NbCl4 adsorbed on Si-terminated NbSi2(10-12) by rev-vdW-DF2 => shortest Nb–Si bond length between adsorbate and surface 2.54 Å, shortest bond from adsorbate Nb to surface Nb 3.07 Å, shortest Cl–Si bond length between adsorbate and surface 2.23 Å, shortest Cl–Nb bond length between adsorbate and surface 2.61 Å, longest Nb-Cl bond length in the adsorbate 2.80 Å